Calculations on the Mg_Cu-N_i pair in Cu (copper) [No. 225] (cell with 108 lattice sites, defect–defect distance 2.00 Å, 4 bridging host atoms, N 5-fold coordinated to Cu) with r²SCAN (remark: not checked against measurements) yield a binding energy Eb (positive values indicate an attractive interaction) of 0.394 eV.